First-principles data

## O diffusion along the coincidence interface of Cu(111) with O-terminated α-quartz SiO2(0001), domain-matched at 4:1 surface unit cells, 0° twist, SiO2 carrying strains of 2.8% and 2.8%
DFT (PBEsol) results
remark: the same calculation in r2SCAN missed its lab check; an idealized interface; may depend on the cell's width
migration barrier of the interstitial O (along [1-21]): 1.17 eV

## volume diffusion of O in fcc Ag
RPBE results
remark: the same calculation in r2SCAN missed its lab check
migration barrier of the interstitial O: 0.36 eV

## oxygen diffusion along the CSL heterointerface of Rh(111) and β-phase Si3N4(0001), domain-matched at 25:3 surface unit cells, 30° twist, Si3N4 carrying strains of 2% and 2%
DFT (PBEsol) results
remark: the same calculation in r2SCAN missed its lab check; an idealized interface; metastable, as the host can rebuild around the defect
migration barrier of the interstitial O (along [-101]): 1.40 eV
migration barrier of the interstitial O (along [1-21]): 1.40 eV